Relaxed structures from a DFT study of Ca on Al's site next to Li on Al's site in AlN (P63mc)

They can include metastable forms, forms that only their symmetry keeps from distorting, and reference structures, such as a clean host or a free molecule. Many lattices were held, and may come from another functional. Learned potentials proposed many of the starting structures, and made any amorphous part.

A supercell with the defect (78 Al, 1 Ca, 1 Li and 80 N atoms, net moment 1 μB), relaxed in HSE06:
160
Lattice="-12.4285 0 0 6.2142 -5.3817 9.9579 -1.5536 13.4542 0" pbc="T T T"
Al -12.446 1.798 0.029
Al -9.259 1.81 0.007
Al -6.205 1.788 0.018
Al -3.097 1.787 0.009
Al -10.872 4.48 0.008
Al -7.776 4.483 0.013
Al -1.543 4.477 0.004
Al -9.286 12.582 0.005
Al -6.203 12.562 0.008
N -11.596 10.405 1.626
N -12.28 11.616 1.634
N -7.643 -0.812 1.845
N -9.126 1.883 1.84
N -4.607 -0.896 1.907
N -1.475 -0.915 1.901
N -6.144 1.817 1.906
N -3.104 1.786 1.904
N -0.108 1.848 1.867
N -10.87 4.498 1.906
N -7.756 4.514 1.909
N -4.657 4.482 1.896
N -1.547 4.507 1.901
N -3.143 7.139 1.896
N -9.336 7.194 1.899
N -6.228 7.194 1.904
N 0.013 7.223 1.89
N -1.732 9.738 1.878
N -7.773 9.896 1.895
N -4.695 9.874 1.891
Ca -10.783 0.527 2.371
Al -7.692 0.919 2.481
Al -4.636 0.902 2.497
Al -1.548 0.915 2.498
Al -9.306 3.58 2.489
Al -6.206 3.588 2.479
Al -3.095 3.586 2.475
Al -0.001 3.571 2.488
Al -10.895 6.278 2.495
Al -7.753 6.263 2.489
Al -4.681 6.255 2.483
Al -1.562 6.282 2.47
Al -3.218 8.9 2.5
Al -6.204 8.984 2.488
Al -0.166 8.981 2.505
Al -1.629 11.455 2.519
Al -7.754 11.722 2.492
Al -4.634 11.663 2.494
Al -9.056 8.842 2.604
Li -10.542 11.661 2.697
N -6.206 -1.785 4.4
N -3.091 -1.797 4.394
N 0.017 -1.807 4.381
N -7.755 0.903 4.399
N -4.649 0.899 4.399
N -1.553 0.892 4.402
N -9.329 3.586 4.394
N -6.218 3.591 4.385
N -3.104 3.588 4.383
N -0.004 3.586 4.398
N -7.782 6.293 4.387
N -4.675 6.28 4.392
N -1.548 6.284 4.369
N 1.546 6.282 4.387
N -9.334 8.983 4.396
N -6.234 8.979 4.387
N -3.131 8.969 4.393
N -0.006 8.978 4.374
N -9.318 -1.784 4.555
N 1.554 0.865 4.602
Al -7.777 -0.885 5.007
Al -4.651 -0.89 4.98
Al -1.538 -0.892 4.985
Al -9.323 1.778 4.999
Al -6.213 1.789 4.974
Al -3.099 1.795 4.983
Al 0.014 1.784 4.999
Al -7.779 4.474 4.958
Al -4.662 4.472 4.956
Al -1.552 4.483 4.968
Al 1.546 4.473 4.975
Al -9.343 7.159 4.996
Al -6.226 7.184 4.974
Al -3.101 7.171 4.95
Al -0.004 7.177 4.976
Al -7.759 9.901 5.016
Al -4.673 9.87 4.994
Al -1.565 9.859 4.998
Al 1.529 9.904 5.009
Al 1.577 -0.919 5.083
N -3.079 7.186 6.826
N -6.208 -3.595 6.905
N -3.119 -3.595 6.892
N 0.005 -3.59 6.877
N 3.111 -3.616 6.902
N -7.747 -0.891 6.918
N -4.653 -0.897 6.877
N -1.548 -0.902 6.883
N -6.21 1.788 6.877
N -3.11 1.798 6.893
N -0.025 1.807 6.912
N 3.124 1.795 6.91
N -7.782 4.478 6.853
N -4.667 4.475 6.857
N -1.568 4.49 6.878
N 1.541 4.488 6.878
N -9.328 7.173 6.872
N -6.222 7.179 6.879
N 0.003 7.178 6.869
N 1.537 -0.926 6.968
Al 1.546 0.896 7.441
Al -6.232 3.58 7.425
Al -7.785 6.259 7.428
Al -4.622 6.288 7.361
Al -6.204 -1.785 7.483
Al -3.105 -1.789 7.468
Al -0.01 -1.805 7.508
Al 3.12 -1.804 7.468
Al -7.763 0.898 7.484
Al -4.663 0.894 7.466
Al -1.557 0.895 7.478
Al -3.115 3.591 7.46
Al -0.014 3.591 7.469
Al 3.092 3.58 7.457
Al -1.548 6.285 7.457
Al 1.547 6.277 7.471
Al -6.212 8.965 7.507
Al -3.099 8.965 7.455
Al 0.001 8.965 7.485
Al 3.104 8.961 7.485
N -4.573 6.303 9.214
N -1.525 -4.478 9.325
N -6.243 3.587 9.325
N -7.781 6.238 9.325
N -1.529 6.282 9.35
N 1.561 -4.487 9.375
N 4.666 -4.504 9.365
N -6.198 -1.798 9.368
N -3.111 -1.783 9.354
N -0.013 -1.799 9.395
N 3.12 -1.803 9.38
N -4.667 0.901 9.373
N -1.573 0.903 9.383
N 1.537 0.894 9.365
N 4.661 0.9 9.387
N -3.149 3.613 9.404
N -0.026 3.595 9.375
N 3.069 3.572 9.351
N 1.564 6.279 9.371
N -4.645 -4.547 9.46
Al -4.716 4.564 9.804
Al -6.157 7.043 9.754
Al 1.556 -0.903 9.945
Al -6.218 1.802 9.941
Al -3.124 1.802 9.942
Al -0.008 1.794 9.945
Al 3.086 1.778 9.945
Al 4.611 4.444 9.937
Al -1.567 4.508 9.94
Al 1.535 4.484 9.946
Al 3.125 7.168 9.949
